| Crystal | System | Method | Remark | Reaction energy per molecule (from the uncoated surface and the gas, negative if favourable) [eV] | Work function of the uncoated surface [eV] |
|---|---|---|---|---|---|
| pristine (110) facet of W | ordered monolayer of the phosphonic acid C6H7O3P (R-PO(OH)2 → RPO3H* + ½ H2, R = phenyl), 3.54 molecules/nm², 1 per cell | BEEF-vdW on rev-vdW-DF2 geometries | not checked against measurements | -2.55 | 5.05 |